Simulation summary

LaInS₃ (Cmc2₁); rev-vdW-DF2; 50th-percentile optical transition energy 5.033 eV